Calculated properties

1. cubic MgMo2O4 (space group Fd-3m), temperature: 300, mass of: Mg, mass: 40.1: Boltzmann equation in r²SCAN+U, with Mg's mass set to 40.1 (remark: without scattering by spins) average lattice thermal conductivity at 300 K (BTE, r2SCAN+U) with the atomic mass of one element changed 31.41 W/(m K), κ_L along the highest-κ_L direction with one element's mass modified (BTE, r²SCAN+U, 300 K) 31.41 W/(m K), lattice thermal conductivity along the least conductive direction at 300 K (BTE, r2SCAN+U, atomic mass of one element modified) 31.41 W/(m K), κ_L,max/κ_L,min at 300 K with the mass of one element modified (r²SCAN+U, BTE) 1.00, r2SCAN+U BTE mean phonon thermal conductivity κ_ph at 300 K with no isotope disorder and the mass of one element substituted 33.64 W/(m K), lattice thermal conductivity along the a axis at 300 K from the Boltzmann transport equation using r²SCAN+U, with the mass of one element altered 31.41 W/(m K)
2. trigonal As2CoO6 (space group P-31m), temperature: 300, grain: 50, mass of: As, mass: 50.9: Boltzmann equation in r²SCAN+U, with As's mass set to 50.9 (remark: without scattering by spins) average lattice thermal conductivity at 300 K (BTE, r2SCAN+U) with the atomic mass of one element changed 19.91 W/(m K), κ_L along the highest-κ_L direction with one element's mass modified (BTE, r²SCAN+U, 300 K) 23.71 W/(m K), lattice thermal conductivity along the least conductive direction at 300 K (BTE, r2SCAN+U, atomic mass of one element modified) 12.30 W/(m K), κ_L,max/κ_L,min at 300 K with the mass of one element modified (r²SCAN+U, BTE) 1.93, r2SCAN+U BTE mean phonon thermal conductivity κ_ph at 300 K with no isotope disorder and the mass of one element substituted 19.94 W/(m K), lattice thermal conductivity along the a axis at 300 K from the Boltzmann transport equation using r²SCAN+U, with the mass of one element altered 23.71 W/(m K)